Calculated properties

At the r²SCAN level, Cs3NbO4 (space group Imm2) (biaxial ε∥ = +1.5%, (001) plane) (remark: doubtful) shows a hole mass (harmonic mean over directions) of 5.073 m_e.
At the r2SCAN+rVV10 level, silicon tetrahydride (space group I-43m) (-2.4% equibiaxial strain in (111), other strain components zero) (remark: doubtful) shows a hole mass (harmonic mean over directions) of 1.189 m_e.
At the r²SCAN level, GeN8Si2Ti3 (space group Cm) (under 10 GPa pressure) (remark: doubtful) shows a hole mass (harmonic mean over directions) of 0.789 m_e.
At the GLLB-SC level, Mg2Pb2SSe3 (space group P3m1) shows a hole mass (harmonic mean over directions) of 1.161 m_e.
At the MS1 level, rubidium dibromoiodate (space group R-3m) (uniaxial strain ∥ [0001]: +1.2%) (remark: doubtful) shows a hole mass (harmonic mean over directions) of 2.435 m_e.
According to HLE17, BiO4Yb (space group I41/amd) (with the lattice vectors of YbVO4) (remark: 4f levels left out) has a hole mass (harmonic mean over directions) of 0.455 m_e.
According to r2SCAN+D3(BJ), C9H8ClNO3 (space group P-1) (under 1.5 GPa pressure) (remark: doubtful: the cell isn't fully relaxed) has a hole mass (harmonic mean over directions) of 3.775 m_e.
According to GGA-PBEsol, CaMgO4 (space group P-1) (P-1 order with 58% unlike pairs) has a hole mass (harmonic mean over directions) of 2.051 m_e and an energy relative to the P21/c order of 13.21 meV/atom.
According to mBJ, As3CsO6Zn (space group R3) (remark: doubtful) has a hole mass (harmonic mean over directions) of 1.432 m_e.
According to GGA-PBEsol, AuO2Sr (space group C2/m) (remark: doubtful) has a hole mass (harmonic mean over directions) of 1.367 m_e.
According to r²SCAN, Ga3Al5PAs7 (space group Pm) (-0.8% uniaxial strain along [001]) has a hole mass (harmonic mean over directions) of 0.244 m_e, an energy relative to the unstrained cell of 0.654 meV/atom and a uniaxial stress, positive in tension of -1.121 GPa.
According to optB88-vdW, CdCsFeH6Rb (space group P3m1) (with the lattice vectors of CsRbMgFeH6) (remark: doubtful) has a hole mass (harmonic mean over directions) of 6.932 m_e.
According to LDA, AlB3N4 (space group Cm) (remark: doubtful) has a hole mass (harmonic mean over directions) of 1.522 m_e.
According to GGA-PBEsol, KLa2NbO6 (space group C2/m) (remark: doubtful) has a hole mass (harmonic mean over directions) of 2.417 m_e.
According to vdW-DF3-opt1, R-niobia (space group C2/m) (uniaxial strain ∥ [001]: +2.4%) (remark: doubtful) has a hole mass (harmonic mean over directions) of 1.964 m_e.
At the r2SCAN+rVV10 level, C18H14O2S2 (space group P-1) (under 2 GPa pressure) shows a hole mass (harmonic mean over directions) of 1.335 m_e.
According to GGA-PBEsol, BePb4SSe4 (space group I4/m) has a hole mass (harmonic mean over directions) of 0.290 m_e.
At the TASK level, CHP5O3 (space group Cc) (remark: doubtful) shows a hole mass (harmonic mean over directions) of 1.347 m_e.
According to r2SCAN+rVV10, monoclinic aluminum orthoniobate (uniaxial strain ∥ [010]: -0.8%) has a hole mass (harmonic mean over directions) of 2.889 m_e.
According to GGA-PBEsol, sodium hydroselenide (space group P21/m) has a hole mass (harmonic mean over directions) of 0.566 m_e.
According to GGA-PBEsol, CdZrSi2O7 (space group C2) has a hole mass (harmonic mean over directions) of 2.157 m_e.
According to r²SCAN, In2Ga3P4Sb (space group Cm) (+2.4% uniaxial strain along [010]) has a hole mass (harmonic mean over directions) of 0.181 m_e, an energy relative to the unstrained cell of 4.331 meV/atom and a uniaxial stress, positive in tension of 2.460 GPa.
At the r2SCAN+rVV10 level, C10H10O4Se2 (space group P-1) shows a hole mass (harmonic mean over directions) of 1.464 m_e.
According to GGA-PBEsol, BaO6SrZr2 (space group Amm2) (biaxial ε∥ = +2%, (100) plane) (remark: doubtful: the result may have an error that comes from the set-up or the analysis) has a hole mass (harmonic mean over directions) of 1.395 m_e.
At the LDA level, C16H8Te3 (space group P212121) (remark: doubtful) shows a hole mass (harmonic mean over directions) of 2.031 m_e.
According to HSE, BrF3PdTl2 (space group Amm2) ([001], [100] shear strain component = +6.75%) (remark: doubtful) has a hole mass (harmonic mean over directions) of 1.365 m_e.
At the GGA-PBEsol level, Cu2O2Sr (space group I41/amd) (+2% equibiaxial strain in (100), other strain components zero) shows a hole mass (harmonic mean over directions) of 0.762 m_e, an energy relative to the unstrained cell of 7.432 meV/atom and a mean in-plane stress, positive in tension of 4.167 GPa.
According to r2SCAN+D3(BJ), C20H14N4 (space group P-1) (under 3 GPa pressure) has a hole mass (harmonic mean over directions) of 1.552 m_e.
According to r²SCAN, Cl8Hg2K2Pd (space group C2/m) has a hole mass (harmonic mean over directions) of 3.278 m_e.
According to TASK, wurtzite ZnTe (space group P63mc) (-1.5% biaxial strain in the (11-20) plane) has a hole mass (harmonic mean over directions) of 0.365 m_e. In the lab, unstrained ZnTe (zinc blende, F-43m) shows a hole mass of 0.6 m_e (single value).
According to r²SCAN, TeSeO4 (space group Ima2) (-4.5% biaxial strain in the (100) plane) has a hole mass (harmonic mean over directions) of 1.360 m_e, an energy relative to the unstrained cell of 18.31 meV/atom and a mean in-plane stress, positive in tension of -4.346 GPa.
According to r²SCAN, SBN50 (space group P2/m) (+2.4% equibiaxial strain in (100), other strain components zero) (remark: doubtful) has a hole mass (harmonic mean over directions) of 1.854 m_e.